{"compound": "4H-carborundum", "system": "vanadium-for-C substitution, 4H phase, k site of the C sublattice, charge state 0, spin moment 3 μB per defect, V relaxed off-center as in a vacancy–interstitial complex, averaged over crystal directions", "method": "HSE06 (partly with r2SCAN force constants) + T-matrix and Boltzmann transport", "remark": "the same calculation in r2SCAN missed its lab check; leaves out scattering by the defect's spin or reorientation; from a small supercell, whose images affect the defect strongly", "threshold defect concentration (10% decrease in lattice thermal conductivity κ_lat, 300 K) [per cm³]": 2.7e+18, "threshold defect concentration (50% decrease in lattice thermal conductivity κ_lat, 300 K) [per cm³]": 4.7e+19}
{"compound": "amorphous Si3N4 with 4.3 NH2 and 4.3 NH per nm²", "system": "reaction N-H* + Hf(OiPr)4 → N-Hf(OiPr)3* + iPrOH (Hf(OiPr)4 = tetraisopropoxohafnium) at a full inhibitor layer of acetylacetone (enol) (bound by Hacac + NH2* → C5H7O2* + NH3; 3.4 per nm²), less one molecule per cell,, 1.16 nm² cell, gas at 10 Pa", "method": "transition-state theory on ωB97M-V//r2SCAN+rVV10", "remark": "not checked against measurements; from a constrained structure, not a true saddle; its edge-sharing tetrahedra may be unusually reactive; one patch of a glass that a learned potential made; the slab has a lower form; with estimated vibrations", "log10 γ (γ = reaction probability per collision) at 250 °C": -20.5}